C21H14O2S in P21; r2SCAN+rVV10 shifted to the HSE06 gap; refractive index at long wavelengths 1.99; electronic permittivity 3.95; refractive index at 589 nm 1.80; birefringence at long wavelengths 0.478; birefringence at 589 nm 0.198; onset of direct absorption at 1 per μm 1.82 eV
SrRbH2F in P4/mmm; r2SCAN; field gradient Vzz (F) -1.29 ×10²¹ V/m²; field gradient's asymmetry (F) 0.00
BiPd5Mg in P4/mmm; r2SCAN; mean Bader charge (Mg) 1.62 e; mean Bader charge (Pd) -0.43 e; mean Bader charge (Bi) 0.56 e
RbEu(SO4)2 in C2/c; r2SCAN shifted to the HSE06 gap; onset of direct absorption at 1 per μm 2.93 eV; calculated onset above band gap 0.05 eV; onset of direct absorption at 10 per μm 3.05 eV; direct absorption at 589 nm 0.00 per μm; efficiency of an ideal solar cell 0.5 μm thick by direct absorption 5.3 %
V6MoCr in Cmmm; r2SCAN + SOC; magnetic anisotropy constant 0.095 MJ/m³; magnetic anisotropy energy 0.021 meV per magnetic atom
CuRhSrH6 in P312; r2SCAN shifted to the HSE06 gap; refractive index at long wavelengths 2.43; electronic permittivity 5.89; refractive index at 589 nm 2.81; birefringence at long wavelengths 0.445; birefringence at 589 nm 0.825; onset of direct absorption at 1 per μm 2.28 eV
Zn9Ni4Zr11 in Cmmm; r2SCAN; magnetisation 0.053 T; spin polarisation at Fermi level -5 %
CoCr2B2 in Cmmm; r2SCAN; quadrupole coupling size (Co) 26.5 MHz; highest NQR line (Co) 5.68 MHz; field gradient Vzz (B) -0.02 ×10²¹ V/m²